Compound, Symmetry, System, Method, Remark, Result
underdense amorphous InGaZnO₄ of density 5.24 g/cm³, -, "In atom (neighbours O at 2.03, 2.05, 2.08, 2.11 and 2.54 Å; nearest metal Zn at 3.05 Å; 3.33 Å from the defect) at an O vacancy (charge +1; the missing O was bonded to 3 In and 1 Zn; nearest metals In at 1.6 Å, In at 2.0 Å, In at 2.8 Å, Zn at 2.8 Å and Zn at 3.3 Å)", DFT-r2SCAN, not checked against measurements; a learned potential made the glass; this method's Ga and In couplings were 30 to 70% too small in two measured radicals; the isotropic part lacks core polarization; this form is never the stable one in HSE06, a_iso(¹¹⁵In) 48.4 MHz; ¹¹⁵In hyperfine interaction along the principal axis of weakest coupling 46.0 MHz; ¹¹⁵In HFCC (intermediate-magnitude principal component) 46.5 MHz; ¹¹⁵In hyperfine interaction along the principal axis of strongest coupling 52.8 MHz
Ru, P63/mmc, Ar on Ru's site, PBEsol + defect scattering theory, -, isotropic average of the dilute-limit defect resistivity per at.% 11.4 μΩ cm per at.%
reaction between HCl and Y(OH)₂(OHf(OH)₃)(H₂O) in water yielding HfCl(OH)₃ and Y(OH)₃(H₂O), -, "undissociated solutes at 1 mol L⁻¹ in pure water, no explicit solvent molecules", LC-ωPBE-D3(BJ)/SMD//B3LYP-D4, checked against only a few measurements, ΔG of reaction (25 °C) -29.5 kJ/mol
Cu self-diffusion along the Σ13 (320)[001] symmetric tilt grain boundary in fcc Cu, -, -, RPBE, the same calculation in r2SCAN missed its lab check; may depend on the cell's width, "Q along [23̄0] (formation + migration) 0.68 eV; activation energy difference relative to bulk diffusion, along the easiest direction -1.11 eV"
"vacancy-compensated Mg-doped Pca2₁ ZrO₂, Mg on 3.12% of cation sites and vacancies on 1.56% of O sites", -, "(001) layer biaxially strained by -1%, one Zr₃₁MgO₆₃ quasirandom cell, no configurational averaging", DFT-PBEsol, not checked against measurements, "⟨ε^S⟩, static relative permittivity 25.4; clamped out-of-plane dielectric constant of the film (static) 27.8; mean optical dielectric constant 5.43; static relative permittivity εr along the long axis a at constant strain 21.6; strain-clamped static dielectric constant εbb 26.7; static dielectric constant parallel to the polarization axis c at constant strain 27.8"
gas-phase dissociative electron attachment e⁻ + Ti(NH2)(NMe2)2 → Ti(NH2)(NMe2)⁻ + NMe2, -, -, B2GP-PLYP-D3(BJ)//ωB97X-D3(BJ), not checked against measurements; spin-contaminated, thermochemical threshold at 0 K 3.43 eV
gaseous CHF2I⁺, -, "doublet, cation of: difluoroiodomethane", ωB97X-D3(BJ), -, Hirshfeld Nα − Nβ for each F atom 0.00; Hirshfeld spin population on the I atom 1.00
amorphous In-Ga-Zn oxide (In:Ga:Zn = 3:1:1), -, "In atom (bonded to 5 O; 3.11 Å from the defect) at interstitial H (charge +1; as a hydroxyl; nearest metals Zn at 2.4 Å, In at 2.6 Å, Ga at 2.7 Å, In at 3.1 Å and In at 3.1 Å)", HSE06 on r2SCAN geometries, "such values missed their lab check, which had only other elements; a learned potential made the glass", ¹¹⁵In NMR quadrupolar coupling parameter C_Q 298 MHz
α-Al₂O₃, #167, "Mg_Al-Hᵢ associate, charge +2, spin 1, about C1 symmetry, nucleus: Al with 6 O at 1.83 to 2.01 Å, 1.99 Å from the atom with the most spin", r2SCAN on HSE06 geometries, the isotropic part lacks core polarization, a_iso(²⁷Al) -12.2 MHz; ²⁷Al anisotropic hyperfine constant b (A∥ = a + 2b) -0.39 MHz
monoclinic HfO2, P21/c, "C on O's site next to Si on Hf's site, charge +3, at a 3-fold site of O, C1 symmetry, local vibrational mode: the highest of 2, mainly a stretch of O-C", PBEsol at r2SCAN's lattice, "its lab check passed, but had no case like this", harm. freq. 1249 1/cm
4H-CSi, -, "migration of the N_Si–V_Si pair, path: the lowest for long-range travel within one plane, charge -2", DFT-HSE06, the supercell may bias an open shell's anisotropy; not checked against measurements, "∂Em/∂ε_biax in the (001) plane, tensile strain positive 39 meV/%; lowest (signed) strain coefficient of the migration energy among orientations, under uniaxial tension along [100] -83 meV/%; highest change in migration barrier per unit tensile strain over all orientations, uniaxial stress along [100] 144 meV/%"
alpha-quartz SiO2, P3221, "P on Si's site next to interstitial H, charge +1, spin 1/2, about C1 symmetry, nucleus: P with 3 O at 1.51 to 1.55 Å, part of the defect and with the most spin", DD-PBE0 on HSE06 geometries, this charge is never the stable one, Voronoi spin population of the atom 0.615 electrons
bare W(110) slab, -, "TaCl5 adsorbed on a full inhibitor layer of butanethiol (bound by BuSH → C4H9* + S* + ½ H2; 2.7 per nm²), 1.48 nm² slab cell, gas phase at 10 Pa", transition-state theory on optB88-vdW//r2SCAN+rVV10, not checked against measurements; it binds more strongly between the inhibitors; rates may be too high at low temperature; with estimated vibrations, "log10 of the equilibrium fractional coverage by the intact molecule at 400 °C, ignoring reactions -6.4"
Cl-for-O substitution in amorphous Ga-Zn oxide with 5 Ga to every 1 Zn, -, at an O site with original Ga–O bonds of 1.90 and 1.92 Å and Zn–O bonds of 2.01 and 2.12 Å, HSE06 (relaxed in HSE06), a learned potential made the glass; not checked against measurements; one site in one model, "reaction energy Er for occupying the vacant O site from ½Cl₂ (charge state going from 0 to +1, electron chemical potential at the CBM, negative if downhill) -0.47 eV; reaction energy Er for occupying the vacant O site from ½Cl₂ (charge state going from +2 to +1, electron chemical potential at the CBM, negative if downhill) -2.20 eV"
Rh₂Si, #62, "point defect V_Rh, Rh (4c), 1NN: Si, 2.39 Å", DFT-r2SCAN, -, defect relaxation volume (192-site supercell) -5.6 Å³; distance from the vacancy to the nearest Si atom 2.28 Å
inverse perovskite InNSc₃, -, cell and coordinates from the r²SCAN meta-GGA, LAK + Boltzmann transport with a constant mean free path, not checked against measurements, "transverse orbital magnetoresistance Δρ/ρ at Bλ = 100 T nm (averaged over three axes) 0.23 %; transverse orbital magnetoresistance Δρ/ρ at Bλ = 1000 T nm (averaged over three axes) 10 %; longitudinal Lorentz-force magnetoresistance Δρ/ρ0 (three-axis mean, B × mean free path = 100 T nm) 0.040 %; longitudinal Lorentz-force magnetoresistance Δρ/ρ0 (three-axis mean, B × mean free path = 1000 T nm) 1.1 %"